Computed values

NaLaMgWO$_6$ (space group P2$_1$) was studied in DFT-r2SCAN, where its formation energy equals -2.91 eV per atom.
CsPt$_4$Si$_4$ (space group I422) was studied in DFT-r2SCAN, where its photon-energy span of the hyperbolic band equals 0.00 eV, its metric chroma (C*) equals 6, its CIELAB lightness equals 71, its a* equals 0.00, its yellowness (b*) equals -6 and its minimum plasma energy over polarizations equals 2.62 eV.
Within DFT-r2SCAN, LuGaGeO5 (space group Pbam) is found to have a calculated electronic band gap of 4.19 eV.
RhAsO (space group P2$_1$3) was studied in r²SCAN+rVV10, where its calculated electronic band gap equals 1.63 eV.
Within DFT-r2SCAN, Na$_7$(HPO$_4$)$_2$(PO$_4$) (space group Pc) is found to have a high-frequency relative permittivity of 2.16, a lowest zone-center optical phonon frequency of 41 1/cm, a max. Gamma-point phonon frequency (incl. LO/TO splitting) of 3213 1/cm and an average polar-mode frequency ⟨ω⟩ of 109 1/cm.
SrCu$_2$Si$_2$ (space group I4/mmm) (compare: mixture) was studied in RPBE against the same mixture, where its energy above the competing-phase mixture (RPBE) equals -4 meV atom⁻¹.
YNiBeSi (space group Cmcm) was studied in DFT-PBEsol, where its net spin moment equals 0.00 Bohr magnetons per atom.
Within r²SCAN+rVV10, Pb$_2$SICl (space group Pnma) is found to have a cell volume per atom of 31.8 Å3/atom.
Within DFT-HSE06, Tl$_2$Au$_2$ThTe$_4$ (space group C2/m) is found to have a calculated electronic band gap of 0.83 eV.
Within r²SCAN+rVV10, Rb$_2$Ge$_2$Se$_5$ (space group C2/c) (temperature: 300) is found to have a c-axis lattice thermal conductivity at room temperature from the Boltzmann transport equation with r2SCAN of 0.28 W m⁻¹ K⁻¹.
Within optB86b-vdW, silver cyanate (AgOCN) (space group P2$_1$/m) is found to have a crystallographic density D$_x$ of 4.15 g cm⁻³ and a ΔE vs. competing phases of 265 meV atom⁻¹. Experiment gives AgOCN (P21/m) a density of 4 g/cm³ (cyanate).
Within r²SCAN+rVV10, beta-bismuth monoiodide is found to have a crystallographic density D$_x$ of 6.85 g cm⁻³, a ΔE vs. competing phases of 12 meV atom⁻¹ and an E$_{coh}$ of 2.30 eV per atom.
Within r²SCAN, from the optical spectrum, TiSnSb (space group Fddd) is found to have a ħω_p (Drude) of 3.28 eV.
BaMo$_3$Te$_3$ (space group P6$_3$/m) (wavelength: 633, thickness: 10) was studied in r²SCAN+rVV10, where its minimum plasma energy over polarizations equals 0.82 eV, its energy width ΔE of the transparent range above the lowest plasmon resonance equals 0.00 eV, its reflectivity R(λ = 633 nm) equals 39 %, its Q$_{LSP}$ (−ε′/ε″) at 633 nm equals 0.00, its CIELAB lightness equals 70 and its a* equals -1.
Within DFT-r2SCAN, CdZr(BO3)2 (space group R-3) is found to have an effective hole mass m$_h$* along the direction of largest mass of 2.19 m0, an energy separation to the next band at the valence band maximum of 0.64 eV, a smallest vertical gap to the next band up among states near the conduction band edge of 0.49 eV, a minimum splitting between the top two valence bands near the VBM of 0.49 eV, an abs(E$_c$↑ − E$_c$↓) of 0.00 eV and an energy separation between the VBM and the opposite-spin valence band edge of 0.00 eV.
Within DFT-PBEsol, Li3Sn2Cl7 (space group Cm) is found to have a high-frequency relative permittivity of 4.38, a lowest zone-center optical phonon frequency of 23 1/cm, a max. Gamma-point phonon frequency (incl. LO/TO splitting) of 394 1/cm and an average polar-mode frequency ⟨ω⟩ of 37 1/cm.
SrZn(SCN)$_4$ (space group C2) was studied in r²SCAN, of the electrons alone, at long wavelengths, where its n equals 1.743 and its birefringence Δn equals 0.330.
Within DFT-HSE06, RaB$_2$S$_4$ (space group P4/n) is found to have a calculated electronic band gap of 3.90 eV.
KIn$_2$ (space group Imma) was studied in DFT-PBEsol, where its ω$_{ln}$ equals 7.1 meV, its London penetration depth λ$_L$ in the clean limit equals 81 nm, its coherence length ξ of the defect-free superconductor equals 110 nm, its relative spread of the superconducting gap Δ$_k$ across the Fermi surface equals 28 % and its λ⟨ω²⟩ equals 68 meV².
CsBe$_2$Br$_3$Cl$_2$ (space group C2) was studied in r²SCAN+rVV10, where its cell volume per atom equals 27.2 Å3/atom.
Hg$_2$MoO$_2$F$_4$ (space group P1) was studied in r²SCAN+rVV10, where its formation energy equals -1.99 eV per atom.
HgZnTe$_2$ (space group R3m) was studied in r²SCAN, of the electrons alone, at long wavelengths, where its birefringence Δn equals 0.018 and its n equals 3.263.
LiZr2N3 (space group Immm) was studied in DFT-r2SCAN, where its crystallographic density D$_x$ equals 5.47 g cm⁻³, its ΔE vs. competing phases equals -75 meV atom⁻¹ and its E$_{coh}$ equals 6.26 eV per atom.
Within DD-r²SCANH with spin-orbit coupling, Ba$_2$HOI (space group Cmme) is found to have a calculated electronic band gap of 5.40 eV.
Li$_2$MgI$_4$ (space group I$\bar{4}$2m) was studied in r²SCAN+rVV10, where its low-frequency dielectric constant equals 4.8.
Within DFT-r2SCAN, TiNbSn (space group Pnma) is found to have a formation energy of -0.31 eV per atom.
AcSbO4 (space group I41/a) was studied in DFT-r2SCAN, where its electron density-of-states effective mass equals 0.40 m0, its smallest principal value of the conduction-band effective mass tensor equals 0.40 m0, its electron effective mass in the heaviest direction equals 0.41 m0, its interband spacing to the next-higher band at the electron band edge equals 2.13 eV, its density of states effective mass of holes m$_{dh}$ equals 21.46 m0 and its hole effective mass in the lightest direction equals 6.72 m0.
Th$_3$B$_2$C$_3$ (space group P2/m) was studied in DFT-PBEsol, where its cell volume per atom equals 15.4 Å3/atom.
Within DFT-r2SCAN, Na$_2$ThP$_2$ (space group P$\bar{3}$m1) is found to have a crystallographic density D$_x$ of 4.59 g cm⁻³, a ΔE vs. competing phases of -38 meV atom⁻¹ and an E$_{coh}$ of 4.02 eV per atom.
Within r²SCAN+rVV10, K$_2$Zn$_2$TeS$_4$ (space group C2/m) is found to have a crystallographic density D$_x$ of 3.32 g cm⁻³ and an E$_{coh}$ of 3.10 eV per atom.
Within a calculation of effective masses (r²SCAN on HSE06's structure, without spin-orbit coupling), Y2Bi4O9 (space group C222) is found to have an average effective mass of holes with the r²SCAN functional of 2.60 m0, an electron density-of-states effective mass of 0.38 m0, a smallest principal value of the conduction-band effective mass tensor of 0.29 m0, an electron effective mass in the heaviest direction of 0.67 m0, an interband spacing to the next-higher band at the electron band edge of 1.74 eV and a density of states effective mass of holes m$_{dh}$ of 4.17 m0.
Within r²SCAN+rVV10, rhombohedral BaPtH6 (space group R-3m) is found to have a crystallographic density D$_x$ of 5.93 g cm⁻³, a ΔE vs. competing phases of 77 meV atom⁻¹ and an E$_{coh}$ of 3.27 eV per atom.